Simulation summary

Compound & Symmetry & Method & Result \\
\hline
Pt8Zn2Ge & C2/m, monoclinic & DFT-r2SCAN & magnitude of CQ(Ge) 39.6 MHz; highest nuclear quadrupole resonance frequency of germanium 6.55 MHz \\
(H3O)SbF6 & I213, cubic & r²SCAN+rVV10 & magnitude of CQ(O) 9.66 MHz; highest nuclear quadrupole resonance frequency of oxygen 2.90 MHz; Vzz(H) 2.97 ×10²¹ V/m²; ηQ(H) 0.16; magnitude of CQ(H) 0.205 MHz; highest nuclear quadrupole resonance frequency of hydrogen 0.162 MHz \\
HfTiAu2 & P4mm, tetragonal & DFT-r2SCAN & magnitude of CQ(Ti) 12.5 MHz; highest nuclear quadrupole resonance frequency of titanium 2.68 MHz \\
EuMgPb & Pnma, orthorhombic & DFT-r2SCAN & magnitude of CQ(Mg) 2.57 MHz; highest nuclear quadrupole resonance frequency of magnesium 0.759 MHz; Vzz(Pb) 20.9 ×10²¹ V/m²; ηQ(Pb) 0.34 \\
CaIn & Cmmm, orthorhombic & DFT-r2SCAN & magnitude of CQ(In) 85.4 MHz; highest nuclear quadrupole resonance frequency of indium 14.0 MHz \\
CsLiYCl5 & C2/c, monoclinic & r²SCAN+rVV10 & magnitude of CQ(Li) 0.034 MHz; highest nuclear quadrupole resonance frequency of lithium 0.018 MHz; Vzz(Y) -2.44 ×10²¹ V/m²; ηQ(Y) 0.82 \\
Ni5AlSb & P4/mmm, tetragonal & DFT-r2SCAN & magnitude of CQ(Sb) 90.9 MHz; highest nuclear quadrupole resonance frequency of antimony 27.3 MHz \\
BaMgAgAl & R3m & DFT-r2SCAN & magnitude of CQ(Al) 2.72 MHz; highest nuclear quadrupole resonance frequency of aluminum 0.817 MHz \\